CoSi<sub>2</sub>, open [11-2] step on the (111) surface, fluorite structure, unreconstructed, full Si-Co-Si trilayer termination, single-layer step on vicinal (132), terrace width 7.5 Å, most stable edge in PBEsol at midpoint chemical potentials, lowest-coordinated edge atom 5-fold Si, 1 excess Si per period relative to bulk and terraces
functional: r2SCAN+rVV10 on rescaled PBEsol geometries
remark: such dipoles came out smaller than the few measured ones
dipole moment per step-edge period μ<sub>step</sub> (positive for a work function decrease): 0.336 D

zinc blende AlSb, Zn at the Al position, charge state -1
functional: HSE06 (partly with r2SCAN force constants) + T-matrix
remark: not checked against measurements; the defect's scattering is probably a little low; a weak resonance can come from the cell's size
frequency of resonant phonon scattering: 1.6 THz

bare TiN(100) slab, RuO4 adsorbed on a full inhibitor layer of HCOOH (bound by HCOOH → CHO2* + ½ H2; 5.6 per nm²), supercell area 1.78 nm², p<sub>gas</sub> = 10 Pa
functional: transition-state theory on optB88-vdW//r2SCAN+rVV10
remark: not checked against measurements; its electronic state is in doubt; the adsorbed precursor is ionized, so this holds only at about one per cell; with estimated vibrations
log10(θ) at adsorption-desorption equilibrium for the intact molecule, 250 °C, reactions ignored: -3.6

InGaZnO<sub>4</sub> quenched into the amorphous state at 270 K ps⁻¹, Ga atom (with a share of the trapped electrons; neighbours O at 1.89, 1.92, 2.09 and 2.28 Å; nearest metal In at 3.01 Å; 1.72 Å from the defect) at an O vacancy (charge 0; the missing O was bonded to 2 In and 1 Ga; nearest metals Ga at 1.7 Å, In at 2.0 Å, In at 2.5 Å, Zn at 2.9 Å and In at 3.0 Å)
functional: HSE06 ΔSCF on r2SCAN geometries
remark: not checked against measurements; a learned potential made the glass
Ga 2p binding energy relative to the average for gallium in the defect-free film: -0.18 eV

hydrogen transfer from adsorbed C<sub>2</sub>H<sub>4</sub> to the Si-terminated TiSi(210) surface (b < c < a setting) to form adsorbed CH<sub>2</sub>CH
functional: r2SCAN+rVV10//rev-vdW-DF2
remark: the same calculation in rev-vdW-DF2 missed its lab check
forward barrier E<sub>a</sub>,fwd, referenced to the adsorbed reactant: 0.86 eV
energy of the activated complex relative to the reactant in the gas phase: 0.01 eV

amorphous gallium-zinc oxide (1:1 Ga:Zn), O atom (bonded to 2 Ga and 1 Zn; 3.28 Å from the defect) at interstitial H (charge +1; as a hydroxyl; nearest metals Ga at 2.4 Å, Ga at 2.4 Å, Ga at 2.9 Å, Ga at 3.1 Å and Ga at 3.7 Å)
functional: DFT-r2SCAN
remark: such values missed their lab check; a learned potential made the glass
¹⁷O C_Q: 5.30 MHz
quadrupolar asymmetry parameter η<sub>Q</sub>: 0.68

amorphous Si<sub>3</sub>N<sub>4</sub> with 4.3×10¹⁴ cm⁻² NH<sub>2</sub> and 4.3×10¹⁴ cm⁻² NH, reaction N-H* + Ru(cymene)(chd) → N-Ru(cymene)(chd·H)* (Ru(cymene)(chd) = (1,3-cyclohexadiene)(p-cymene)ruthenium), supercell area 1.16 nm², p<sub>gas</sub> = 10 Pa
functional: transition-state theory on r2SCAN+rVV10
remark: this method missed its lab check on sticking probabilities; a lower path may exist; crowded by its periodic images; its edge-sharing tetrahedra may be unusually reactive; one patch of a glass that a learned potential made; the slab has a lower form
Arrhenius activation energy of the surface reaction starting from the adsorbed state at 250 °C: 1.56 eV
log10 of the prefactor of the reaction from the adsorbed state in s⁻¹ at 250 °C: 13.6
common logarithm of the forward reaction rate coefficient (per second, from the adsorbed state) at 250 °C: -1.4
decadic logarithm of the reverse reaction rate constant, k in s⁻¹, at 250 °C: 7.0
log10 of the site-normalized forward reaction rate in s⁻¹ at 250 °C, treating the reaction as irreversible: -6.7

p(2×1)-O/Mo(110) (0.5 ML, threefold hollow), C atom (bonded to H, C and N; one of 2 alike) of intact adsorbed imidazole, adsorption density 0.89 nm⁻²
functional: RPBE ΔSCF on r2SCAN+rVV10 geometries
remark: its lab check passed, but had no case like this; at best metastable, as a reacted form is lower
C 1s binding energy (referenced to the Fermi level, calibrated to one measured line): 285.51 eV